DFT results

MgSnBi2 in #123 was studied in PET-OMat-S (machine-learned potential), where its V/N equals 29 Å3/atom.
MoAu5 in #189 was studied in r²SCAN, where its V/N equals 17 Å3/atom.